optB86b-vdW predicts that a sheet of Nb4S2Te5Se (remark: doubtful: it includes the strain energy of another functional's geometry) has a mixing energy relative to isostructural Nb2SSe3 and Nb2STe3 sheets of -5.501 meV atom⁻¹.